With r2SCAN meta-GGA, we obtain for LaRhZn11 in C2/m a n(La 5d) per atom summed over filled states of 3.3, a centroid of the occupied La 5d PDOS (E_F = 0) of -2.19 eV, a n(La 4f) per atom summed over filled states of 0.2, a centroid of the occupied La 4f PDOS (E_F = 0) of -1.87 eV, a n(Rh 4d) per atom summed over filled states of 8.8 and a centroid of the occupied Rh 4d PDOS (E_F = 0) of -2.54 eV.
Calculations on AgAlSiSe4 in I-4, No. 82 with HSE06 hybrid DFT yield a calculated direct band gap of 3.28 eV and a calculated band-gap energy (incl. SOC) of 2.93 eV.
Calculations on the francium nickel fluoride Fr3Ni2F7 in I4/mmm, No. 139 with r2SCAN+U yield an in-plane (ab) electron effective mass of 3.8 m_e.
Calculations on the strontium platinum bismuth antimonide Sr2Pt4Bi3Sb in P-4m2, No. 115 with r2SCAN+rVV10 yield an energy width ΔE of the hyperbolic window of 0.00 eV and an average imaginary part of the interband relative permittivity (800–2500 nm) of 32.